A neutral silicon-site vacancy (6-fold site) in hexagonal Pt2Si3 [P63/mmc] (Si-rich environment, 30 atoms per supercell) was studied in PBE (remark: doubtful: it includes the strain energy of another functional's geometry), where its ΔE_f equals 0.86 eV.
The (001) surface plane of orthorhombic HfY2O5 [Cmcm] (slab thickness = 10.9 Å) was studied in PBE, where its ionization energy equals 4.39 eV.
monoclinic ordered Cd0.8Zn0.2S [Cm] was studied in Stillinger-Weber (force field), where its average volume per atom equals 23.7 Å³/atom.
Within RPBE, a neutral Si-on-Ru antisite in FeSi-type RuSi [P213] (32-atom cell) (remark: doubtful) is found to have a net μ_spin per cell of 0.471 μ_B and a maximum local spin moment of 0.047 μ_B.
Within LDA, the (110) surface plane of tetragonal IrRu [P4/mmm] (slab thickness = 11.4 Å) is found to have a near-Fermi-level density of states (DOS, window half-width ≈ 0.2 eV) of 1.176 states/eV per atom.
tetragonal AlK2F5 [P4/mmm] was studied in PBEsol, where its shear modulus (VRH average) equals 15.84 GPa, its Hill-averaged Young's modulus equals 40.27 GPa, its elastic stiffness coefficient c11 equals 50.95 GPa, its elastic stiffness coefficient c12 equals 5.15 GPa, its elastic stiffness coefficient c13 equals 15.56 GPa and its elastic stiffness coefficient c33 equals 114.5 GPa.
Germanium substituting for arsenic (site 1 of 2) in orthorhombic GaLiNa2As2 [Cmce] (substituted fraction x = 1/8) was studied in PET-OMat-S (machine-learned potential), where its substitution energy equals 1.43 eV.
Within MACE-MPA-0+D3(BJ) (machine-learned potential), monoclinic Ga3In3AsPSb4 [Cm] is found to have a shear modulus (VRH average) of 22.11 GPa, a Hill-averaged Young's modulus of 58.15 GPa, a maximum phonon frequency at Γ (simulation cell) of 328.1 cm^-1 and a mixing energy relative to In3Ga3As2Sb4 and In3Ga3P2Sb4 in the Cm structure of 0.199 meV per atom.
The (010) surface plane of monoclinic Ge2Sb2Te5 [Cm] (slab thickness = 12.0 Å) was studied in PET-OMat-S (machine-learned potential), where its surface energy equals 0.07 J/m^2.
Within r2SCAN, the (11-20) surface of ThAg2 [P6/mmm] (12.0 Å film) is found to have a near-Fermi-level density of states (DOS, window half-width ≈ 0.2 eV) of 0.906 states/eV per atom.
A neutral germanium-on-silicon antisite (site 1 of 5) in monoclinic Si5C3Ge2 [Cm] (pure-element reservoirs, 30-atom supercell) was studied in PET-OMAD-S (machine-learned potential), where its ΔE_f equals 0.63 eV.
monoclinic Pb3As2O8 [C2] was studied in PBEsol, where its Pb–neighbour distance averaged over the 5 closest atoms equals 2.537 Å.